DFT results

| compound | case | functional | remark | net areal density of Rh atoms added per cycle at 100 °C [atoms/nm²] |
|---|---|---|---|---|
| thermal ALD of Rh on Rh(111) from Rh(acac)(cod), then O3 | doses: 10 Pa for 2 s then 100 Pa for 10 s, with 5 s purges, acac: acetylacetonate, cod: 1,5-cyclooctadiene | a mean-field microkinetic model on rev-vdW-DF2 (worse than guessing on published processes) | this model missed its lab check; depends on steps whose barriers are unknown; the model has no sink for the precursor's carbon, so any that stays limits growth; no growth of Rh, with solid RhO2 favoured; that may be false, as this functional puts deposition too far uphill | 0.00 |